Simulation summary

| formula | method | surface energy γ [J m⁻²] |
|---|---|---|
| pyrope garnet Mg₃Al₂Si₃O₁₂(110) | DFT-r2SCAN | 1.96 |